First-principles data

| formula | case | functional | remark | ⁶⁷Zn quadrupolar coupling constant C_Q [MHz] | EFG asymmetry parameter η |
|---|---|---|---|---|---|
| low-density amorphous InGaZnO₄ (5.24 g/cm³) | Zn atom (bonded to 5 O; to 4 O without the defect; 3.89 Å from the defect) at interstitial H (charge -1; as a hydroxyl; nearest metals In at 2.6 Å, Zn at 2.6 Å, Ga at 3.0 Å, Ga at 3.0 Å and Ga at 3.1 Å) | r2SCAN | such values missed their lab check; a learned potential made the glass; metals trap two of the electrons, and in HSE06 such forms are almost never as stable as charge +1; the sign means little, as η is near 1 | -22.0 | 0.93 |